Calculated properties

When hexagonal Hf₆AlBi₂ [P6̄2m, #189] is calculated with r2SCAN, the optical absorption per unit volume of a small spherical particle in water between 400 and 700 nm is 14 μm²/μm³ and the optical absorption per unit volume of a small spherical particle in water between 700 and 1350 nm is 3.7 μm²/μm³. When orthorhombic La₂Mg₄PdAg [Amm2, #38] is calculated with r2SCAN, the optical absorption per unit volume of a small spherical particle in water between 400 and 700 nm is 22 μm²/μm³ and the optical absorption per unit volume of a small spherical particle in water between 700 and 1350 nm is 4.7 μm²/μm³. When monoclinic Ag₂Zn₃Al [C2/m, #12] is calculated with r2SCAN, the optical absorption per unit volume of a small spherical particle in water between 400 and 700 nm is 7.4 μm²/μm³ and the optical absorption per unit volume of a small spherical particle in water between 700 and 1350 nm is 2.1 μm²/μm³. We ran r2SCAN on monoclinic Zr₂Pd₄Zn₃ [C2/m, #12] and found that its optical absorption per unit volume of a small spherical particle in water between 400 and 700 nm is 14 μm²/μm³ and its optical absorption per unit volume of a small spherical particle in water between 700 and 1350 nm is 4.5 μm²/μm³.